Calculated properties

| Compound | Case | Theory | Length of the shortest adsorbate-to-surface Si-Rh bond [Å] |
|---|---|---|---|
| Si2H6 on clean Rh(111) | coverage 1.01 per nm², reacted: split into Si2H2 (on Rh) and 4 × H (on Rh), 4 Si-H bonds opened | rev-vdW-DF2 | 2.27 |